DFT results

We ran rSCAN on La3InN (P4/mmm) (under -1.2% of biaxial strain in the (001) plane) and found that its DOS near E$_{F}$ (about ±0.4 eV) is 0.472 states/eV per atom. We ran rev-vdW-DF2 on As replacing S (next to 3 Mo) in trigonal MoTaS$_{2}$Te$_{2}$ (P3m1) (1 in 8) (remark: doubtful: the cells may differ in a second way, such as a distortion that only some of them made, so their differences needn't come from the stated change) and found that its DOS near E$_{F}$ (about ±0.4 eV) is 0.463 states/eV per atom. When hexagonal Pb$_{3}$La$_{5}$ (P6$_{3}$/mcm) is calculated with r²SCAN, the DOS near E$_{F}$ (about ±0.4 eV) is 0.882 states/eV per atom. We ran GGA-PBE on trigonal VNbTaN$_{3}$ (P3m1) and found that its DOS near E$_{F}$ (about ±0.4 eV) is 0.151 states/eV per atom. We ran GGA-PBE on a neutral vacancy on the Ta sublattice in hexagonal TaHfN$_{2}$ (P$\bar{6}$m2) (36-atom cell) and found that its DOS near E$_{F}$ (about ±0.4 eV) is 0.342 states/eV per atom. We ran GGA-PBEsol on N replacing C (site 1 of 2) in trigonal Si$_{2}$CGe (P3m1) (1 in 8) and found that its DOS near E$_{F}$ (about ±0.4 eV) is 0.215 states/eV per atom. We ran GGA-PBE on a neutral vacancy on the N sublattice in orthorhombic NbN (Amm2) (under -0.75% of biaxial strain in the (11-20) plane, 32-atom cell) and found that its DOS near E$_{F}$ (about ±0.4 eV) is 0.250 states/eV per atom. We ran r²SCAN on α-ZrSi (Pnma) and found that its DOS near E$_{F}$ (about ±0.4 eV) is 0.280 states/eV per atom. When a neutral vacancy on the O sublattice in tetragonal CuO (P4$_{2}$/mmc) (32-atom cell) is calculated with r²SCAN, the DOS near E$_{F}$ (about ±0.4 eV) is 0.558 states/eV per atom. We ran GGA-PBE on a neutral Ga vacancy (site 3 of 4) in Ga4AsSb3 (P3m1) (32-atom cell) and found that its DOS near E$_{F}$ (about ±0.4 eV) is 0.245 states/eV per atom. We ran optB88-vdW on a neutral Se-on-Pt antisite (next to 3 S and 3 Se) in Pt3S2Se4 (P-3m1) (36-atom cell) (remark: doubtful: the average over energy may be far from the value at the Fermi level itself, and can even change the other way) and found that its DOS near E$_{F}$ (about ±0.4 eV) is 0.223 states/eV per atom. We ran RPBE on tetragonal ordered Al$_{0.5}$In$_{0.5}$ (P4/mmm) and found that its DOS near E$_{F}$ (about ±0.4 eV) is 0.455 states/eV per atom and its maximum zone-centre vibrational frequency of the computational cell is 174.6 1/cm. We ran GGA-PBEsol on a 2D sheet of VOCl and found that its DOS near E$_{F}$ (about ±0.4 eV) is 0.746 states/eV per atom, its spin polarization near E$_{F}$ is 98.36 % and its largest local spin magnetic moment μ$_{spin}$ is 1.797 Bohr magnetons. When a neutral vacancy on the La sublattice in tetragonal Cu$_{2}$LaGe$_{2}$ (I4/mmm) (25-atom cell) is calculated with LDA (VWN), the DOS near E$_{F}$ (about ±0.4 eV) is 0.351 states/eV per atom. When W is calculated with r²SCAN, the DOS near E$_{F}$ (about ±0.4 eV) is 0.408 states/eV per atom, the isotropic shear modulus μ (Hill approximation) is 158.2 GPa, the Hill-averaged Young's modulus is 408.0 GPa, the elastic constant C$_{11}$ is 553.6 GPa, the elastic constant C$_{12}$ is 207.9 GPa and the elastic constant C$_{44}$ is 149.1 GPa. Measurements on it find a shear modulus of 150 GPa, a Young's modulus of 400 GPa (bulk), a C11 of 501 GPa (bcc, single crystal, 298 K), a C12 of 198 GPa (bcc) and a C44 of 152 GPa (cubic, single crystal). We ran PBE+rVV10L on cubic Pt$_{3}$CaO$_{4}$ (Pm$\bar{3}$n) and found that its DOS near E$_{F}$ (about ±0.4 eV) is 0.213 states/eV per atom.